Computed values

compound, symmetry, theory, result
Y4PtAg3, Pmm2, r²SCAN, L* 78; color coordinate a* 6; yellowness (b*) 9; chroma C* 10
MgZrZnIn, Pmmm, r²SCAN, Vzz at the Mg nucleus 1.48 ×10²¹ V/m²; Mg quadrupolar asymmetry parameter ηQ 0.11; size of the Mg NMR quadrupolar coupling CQ 7.13 MHz; highest nuclear quadrupole resonance frequency of magnesium 2.13 MHz; Vzz at the Zr nucleus -1.70 ×10²¹ V/m²; Zr quadrupolar asymmetry parameter ηQ 0.80